First-principles data

a single Fe adatom on Cu(110) was studied in transition-state theory on r2SCAN+rVV10 (remark: this method missed its lab check on barriers; the adatom is metastable, as it's lower once it enters or rearranges the surface), where its per-path rate constant for hopping in the direction with the second-lowest barrier at 25 °C equals 1.2e-13 s⁻¹, its per-path rate constant for hopping in the direction with the second-lowest barrier at 100 °C equals 1.7e-08 s⁻¹, its per-path rate constant for hopping in the direction with the second-lowest barrier at 250 °C equals 0.013 s⁻¹ and its per-path rate constant for hopping in the direction with the second-lowest barrier at 400 °C equals 24 s⁻¹.